Computed values

Formula & Space group & Theory & Bulk modulus [GPa] \\
\hline
La-Rh-Ag-Au compound La4Rh4AgAu & C2/m & PBEsol & 80 \\